DFT results

formula & space group & system & measured & theory & result \\
\hline
Pd24Co7Sr & Pm-3m & - & - & DFT-r2SCAN & calculated density 10.73 g/cm³; signed distance to the hull of all other phases (positive above) 81 meV per atom; cohesive energy (E_coh) 4.17 eV/atom; DOS at the Fermi level 0.97 per eV per atom \\
SiBr2Cl2 & P21/c & - & - & r²SCAN+rVV10 & calculated density 2.81 g/cm³; signed distance to the hull of all other phases (positive above) 7 meV per atom; cohesive energy (E_coh) 3.27 eV/atom \\
low-temperature tetragonal NiLa2O4 & - & - & NiLa2O4 (Fmmm): density = 7.02 g/cm³ (powder, 298 K, from literature cell parameters, X-ray density) & r²SCAN+U & calculated density 6.95 g/cm³; signed distance to the hull of all other phases (positive above) 10 meV per atom \\
Mg2PO4Cl & Pna21 & - & - & r²SCAN+rVV10 & calculated density 2.88 g/cm³; signed distance to the hull of all other phases (positive above) 2 meV per atom; cohesive energy (E_coh) 5.26 eV/atom \\
CrSmO4Cl & C2/m & - & - & r²SCAN+rVV10 & calculated density 4.32 g/cm³; signed distance to the hull of all other phases (positive above) -29 meV per atom \\
ThHgN & P21/m & - & - & DFT-r2SCAN & calculated density 11.11 g/cm³; signed distance to the hull of all other phases (positive above) -55 meV per atom; cohesive energy (E_coh) 5.03 eV/atom; DOS at the Fermi level 0.32 per eV per atom \\
InZn3AgS5 & P1 & - & - & DFT-r2SCAN & calculated density 4.48 g/cm³; signed distance to the hull of all other phases (positive above) 15 meV per atom; cohesive energy (E_coh) 3.25 eV/atom \\
WTa2 & I4/mmm & - & - & DFT-r2SCAN & calculated density 17.53 g/cm³; signed distance to the hull of all other phases (positive above) -1 meV per atom; cohesive energy (E_coh) 8.04 eV/atom; DOS at the Fermi level 0.89 per eV per atom \\
Ti3Ge & I-4 & without spin polarization & - & DFT-r2SCAN & calculated density 5.37 g/cm³; cohesive energy (E_coh) 4.97 eV/atom; DOS at the Fermi level 0.993 per eV per atom \\
Ge3TeSe2 & P3m1 & - & - & r²SCAN+rVV10 & calculated density 5.74 g/cm³; signed distance to the hull of all other phases (positive above) 56 meV per atom; cohesive energy (E_coh) 3.47 eV/atom \\
VMg31O32 & Pm-3m & - & - & r²SCAN0 & calculated density 3.74 g/cm³; signed distance to the hull of all other phases (positive above) 2 meV per atom \\
Al2Ca3P4 & C2/c & - & density = 2.474 g/cm³ (monoclinic, 200 K, calculated from X-ray cell) & r²SCAN+rVV10 & calculated density 2.49 g/cm³; signed distance to the hull of all other phases (positive above) -35 meV per atom; cohesive energy (E_coh) 4.34 eV/atom \\
Zn2RhSc3 & Cmmm & - & - & DFT-r2SCAN & calculated density 5.73 g/cm³; signed distance to the hull of all other phases (positive above) 11 meV per atom; cohesive energy (E_coh) 4.03 eV/atom; DOS at the Fermi level 0.58 per eV per atom \\
Sb7AsF40 & P-1 & - & - & rev-vdW-DF2 & calculated density 3.97 g/cm³; signed distance to the hull of all other phases (positive above) 4 meV per atom \\
AlZnAsS & R3m & - & - & DFT-r2SCAN & calculated density 3.89 g/cm³; signed distance to the hull of all other phases (positive above) 3 meV per atom; cohesive energy (E_coh) 3.52 eV/atom \\
IrPa3Sr8F44 & P1 & - & - & DFT-r2SCAN & calculated density 4.59 g/cm³; signed distance to the hull of all other phases (positive above) 70 meV per atom; cohesive energy (E_coh) 4.69 eV/atom \\